DFT results

According to optB86b-vdW, gamma′-Ni3Al [Pm-3m, cubic] (remark: without LO-TO splitting) has a maximum zone-center phonon frequency (no LO-TO splitting) of 334 1/cm.
At the GGA-PBEsol level, Cu2MgGeSe4 [I-42m, tetragonal] (remark: without LO-TO splitting) shows a maximum zone-center phonon frequency (no LO-TO splitting) of 285 1/cm.
According to rVV10, CaMgVI6 [P312] (+1% biaxial strain in the (0001) plane) (remark: without LO-TO splitting) has a maximum zone-center phonon frequency (no LO-TO splitting) of 212 1/cm.
At the SevenNet-0 (machine-learned potential) level, C15 NbCo2 [Fd-3m] (remark: without LO-TO splitting) shows a maximum zone-center phonon frequency (no LO-TO splitting) of 299 1/cm.
According to r²SCAN, VNbMoP3 [R3, rhombohedral] (under biaxial strain of -0.8% in the (0001) plane) (remark: without LO-TO splitting) has a maximum zone-center phonon frequency (no LO-TO splitting) of 415 1/cm.
At the r2SCAN+D3(BJ) level, TiPt2S2Se4 [P3m1, trigonal] (under 4 GPa pressure) (remark: without LO-TO splitting) shows a maximum zone-center phonon frequency (no LO-TO splitting) of 340 1/cm.
At the HSE level, VPt5 [P4/mmm, tetragonal] (remark: without LO-TO splitting) shows a maximum zone-center phonon frequency (no LO-TO splitting) of 288 1/cm.
At the PET-OMat-S (machine-learned potential) level, YAg2Zn2 [I4/mmm, tetragonal] (remark: without LO-TO splitting) shows a maximum zone-center phonon frequency (no LO-TO splitting) of 226 1/cm.